Calculated properties

Within r2SCAN, Sr$_3$La$_3$Zn$_2$RuO$_{12}$ in Cm, No. 8 is found to have a ⟨V$_{Bader}$⟩(Sr) of 16.7 Å^3, a ⟨V$_{Bader}$⟩(La) of 18.3 Å^3, a ⟨V$_{Bader}$⟩(Zn) of 8.0 Å^3, a ⟨V$_{Bader}$⟩(Ru) of 9.4 Å^3 and a ⟨V$_{Bader}$⟩(O) of 13.5 Å^3.
Rb2SrSn2Te4 in C2/m was studied in r2SCAN+rVV10, where its occupied Te 5s band center relative to the valence band maximum equals -10.74 eV, its 5p-projected electron count per Te site in the occupied bands equals 4.8 and its occupied Te 5p band center relative to the valence band maximum equals -2.05 eV.
Ba$_2$SbTe$_5$ in I4mm, No. 107 was studied in r2SCAN+rVV10, where its ⟨V$_{Bader}$⟩(Ba) equals 29.5 Å^3, its ⟨V$_{Bader}$⟩(Sb) equals 29.8 Å^3 and its ⟨V$_{Bader}$⟩(Te) equals 42.1 Å^3.
TlH$_2$Cl$_3$ in C2/c, No. 15 was studied in r2SCAN shifted to the HSE06 gap, where its lowest photon energy with direct absorption coefficient α$_{dir}$ ≥ 1 μm⁻¹ equals 5.65 eV, its theoretical optical absorption onset relative to E$_g$ equals 0.24 eV, its lowest photon energy with direct absorption coefficient α$_{dir}$ ≥ 10 μm⁻¹ equals 5.77 eV, its α$_{dir}$(589 nm) equals 0.00 per μm and its photovoltaic efficiency limit of a 0.5 μm film from direct optical transitions equals 0.0 %.